r2SCAN on r2SCAN+rVV10 geometries gives the reaction In-O + H2S → In-SH + H-O of one molecule with one In-O bond in amorphous-phase InGaZnO4 (for a single typical 2.19 Å bond, target In 6-fold coordinated by O, leaving O 4-fold by In at 108°, 112° and 139° to the bond) (remark: barely checked against measurements; a learned potential made the glass; other bonds change too; probably about 0.2 eV too low, to judge by coupled cluster on molecules; the search is unsure in glasses with a metal; the attacked bond doesn't fully break) a transition-state energy (relative to the free gas and the empty glass) of 3.08 eV and an activation barrier (from the molecule's lowest state beside the bond) of 0.32 eV.